Formula & Space group & Method & Mass per unit volume [g cm⁻³] & Mean nearest-neighbour distance [Å] & Length of lattice vector a [Å] & Lattice parameter c [Å] & Average Sn-site bond length (6 nearest neighbors) [Å] \\
\hline
Sn2SeTe & R-3m & DFT-LDA & 6.658 & 2.993 & 4.286 & 20.89 & 3.027 \\